{"formula": "Cs2SnBr4Cl2", "sg": "I4/mmm", "xc": "AM05", "electron effective mass m* [m_0]": 0.49}